First-principles data

| Crystal | Symmetry | experiment | Functional | Intrinsic resistivity at 300 K [μΩ cm] |
|---|---|---|---|---|
| D019 GaFe<sub>3</sub> | - | - | PBEsol | 38.0 |
| Au<sub>2</sub>V | Immm | - | PBEsol | 40.0 |
| SnNi<sub>4</sub>Sc | F-43m | - | r2SCAN | 53.0 |
| TiFe4Ga | F-43m | - | PBEsol | 21.0 |
| Cu<sub>2</sub>YGe<sub>2</sub> | I4/mmm | - | r2SCAN | 14.0 |
| CrB-type PtTh | - | - | r2SCAN | 15.0 |
| α-pentatantalum trisilicide | I4/mcm | resistivity = 108 μΩ cm | r2SCAN | 74.0 |
| Pd<sub>5</sub>YAs | P4/mmm | - | r2SCAN | 21.0 |
| Mo<sub>2</sub>W<sub>3</sub>Nb<sub>2</sub> | R-3m | - | PBEsol + spin-orbit coupling | 5.6 |
| MoSi2-type ZnTi<sub>2</sub> | I4/mmm | - | r2SCAN | 46.0 |
| Ca3AuIn3Ge2 | P-62m | - | PBEsol + spin-orbit coupling | 24.0 |
| Sc<sub>5</sub>Sb<sub>4</sub>Te | I4/m | - | r2SCAN | 20.0 |
| Hf<sub>3</sub>Se<sub>2</sub> | I4/mmm | - | PBEsol + spin-orbit coupling | 30.0 |
| FeMn<sub>2</sub>Ge<sub>3</sub> | Cmmm | - | PBEsol | 12.0 |
| CaZn2AlSi | Imm2 | - | r2SCAN | 12.0 |
| Ti5Si3C | P63/mcm | - | r2SCAN | 61.0 |